{"compound": "dilithium sulfide", "space_group": "Pnma", "system": "(010) face, film thickness 7.5 Å", "method": "DFT-r2SCAN", "electron affinity (EA) [eV]": 1.39}
{"compound": "Mg5Zn4Al4", "space_group": "I4/m", "method": "DFT-PBEsol", "lowest ω_opt(Γ) (< 0 if imaginary) [cm^-1]": 74.63}
{"compound": "CrIr7", "space_group": "Fm-3m", "system": "Au substituting for Ir (next to 12 Ir), 1 in 28", "method": "OFR2", "remark": "doubtful", "total spin moment per cell [Bohr magnetons]": 7.69}
{"compound": "Pd12CuSn3", "space_group": "P4/mmm", "system": "neutral Cu_Pd defect (site 2 of 5), 32-atom supercell", "method": "DFT-r2SCAN", "average outward displacement of the defect's nearest neighbors [angstrom]": -0.040, "maximum host-atom displacement Δr_max [angstrom]": 0.067}
{"compound": "ZrIrGa2", "space_group": "Cmcm", "system": "Ti substituting for Zr, 1 in 8", "method": "DFT-r2SCAN", "lattice parameter along the a axis [angstrom]": 4.225, "lattice constant b [angstrom]": 9.688, "c lattice constant [angstrom]": 6.445, "mean distance between the dopant and its 15 nearest neighbours [angstrom]": 3.057, "volume change per atom [%]": -0.768}
{"compound": "V2ReMoS8", "space_group": "Pmm2", "method": "PBEsol+DMFT", "largest long-lived d-shell local moment in the paramagnetic state [Bohr magnetons]": 0.267, "largest unscreened (instantaneous) d-shell local moment [Bohr magnetons]": 1.787}
{"compound": "molybdenum(IV) telluride", "space_group": "P-6m2", "system": "As_Te defect (site 2 of 3), with 16.7% arsenic", "method": "DFT-HSE06", "calculated E_LUMO − E_HOMO [eV]": 0.000}
{"compound": "BaTlAs", "space_group": "P3m1", "system": "Pt_Tl defect, 1 of 9 replaced", "method": "DFT-HSE06", "remark": "doubtful: it includes the strain energy of another functional's geometry", "ΔE_sub [eV]": 0.05}
{"compound": "MgCdZnS3", "space_group": "P63mc", "method": "DFT (LDA)", "calculated electronic band gap [eV]": 1.65}
{"compound": "Ni6Ga8Al", "space_group": "R-3", "system": "Zn_Ga defect (6-fold site), 1 of 16 replaced", "method": "DFT-HSE06", "DOS near E_F (about ±0.4 eV) [states/eV per atom]": 0.219}
{"compound": "potassium chromium disulfide", "space_group": "P-3m1", "system": "(11-20) face, film thickness 7.2 Å", "method": "DFT-HSE06", "electron affinity (EA) [eV]": 2.93}
{"compound": "SiGe", "space_group": "C2/m", "system": "(001) face, 13.4 Å layer with hydrogen surface passivation", "method": "HSE06@PBE", "remark": "doubtful: the cell's symmetry or starting geometry may have kept it from a lower structure", "VBM depth below vacuum [eV]": 4.95}
{"compound": "Nb2V3Fe", "space_group": "R-3m", "system": "Mn_Fe defect, 1 of 4 replaced", "method": "DFT-HSE06", "remark": "doubtful: it includes the strain energy of another functional's geometry", "ΔE_sub [eV]": 0.09}
{"compound": "NbNiAs", "space_group": "Pnma", "system": "(100) face, film thickness 6.2 Å", "method": "PBEsol+DMFT", "largest long-lived d-shell local moment in the paramagnetic state [Bohr magnetons]": 0.223, "largest unscreened (instantaneous) d-shell local moment [Bohr magnetons]": 1.785, "quasiparticle mass enhancement 1/Z": 1.224}
{"compound": "Ca3Cu2Zn2Sb4", "space_group": "P-3m1", "system": "neutral Vac_Cu defect, supercell size: 44 atoms, reference: pure elements", "method": "r2SCAN+D3(BJ)", "defect formation energy [eV]": 0.15}
{"compound": "SrCu3Ge2", "space_group": "C2/m", "system": "(110) surface, 11.6 Å film", "method": "vdW-DF3-opt2", "DOS near E_F (about ±0.2 eV) [states/eV per atom]": 0.486}
{"compound": "In6GaTe4Se3", "space_group": "Cm", "system": "S substituting for Se (site 3 of 3), 1 in 9", "method": "DFT-HSE06", "DOS near E_F (about ±0.4 eV) [states/eV per atom]": 0.303}
{"compound": "zinc germanium diphosphide", "space_group": "C2", "method": "DFT-r2SCAN", "effective mass of electrons [m_0]": 0.17}
{"compound": "Pt5InBi", "space_group": "P4/mmm", "system": "neutral In vacancy, 28-atom cell", "method": "r2SCAN+SOC", "DOS near E_F (about ±0.4 eV) [states/eV per atom]": 0.521}
{"compound": "lanthanum orthovanadate", "space_group": "P21/c", "system": "W_V defect, 1 of 4 replaced", "method": "DFT-r2SCAN", "total spin moment per cell [Bohr magnetons]": 1, "maximum site-projected spin moment [Bohr magnetons]": 0.702}
{"compound": "TiPt2Al", "space_group": "P4/mmm", "method": "r2SCAN+SOC", "remark": "doubtful: it includes the strain energy of another functional's geometry", "E_form [eV per atom]": -1.00}
{"compound": "Ba5Ge2Bi", "space_group": "Fmmm", "system": "Si_Ge defect, 1 of 8 replaced", "method": "DFT-PBEsol", "DOS near E_F (about ±0.4 eV) [states/eV per atom]": 0.571}
{"compound": "Ta6S11Br", "space_group": "P31m", "system": "mid pair", "method": "OFR2", "remark": "doubtful: it includes the strain energy of another functional's geometry", "binding energy E_b of the defect pair (negative for attraction) [eV]": -0.262}
{"compound": "B20 PtAl", "method": "DFT-HSE06", "DOS near E_F (about ±0.4 eV) [states/eV per atom]": 0.195}